Simulation summary

formula & symmetry & theory & enthalpy of formation [eV atom⁻¹] \\
\hline
monoclinic Ag$_{2}$HgGeS$_{3}$Se & Cm & HSE06 & -0.31 \\